Computed values

MACE-MPA-0 (machine-learned potential) predicts that intermetallic TaWAl10 (P312) has an E_f of -0.2 eV per atom.
WC gives Nb4FeS8 (niobium iron sulfide) (F-43m) (remark: doubtful: it includes the strain energy of another functional's geometry) an E_f of -1.1 eV per atom.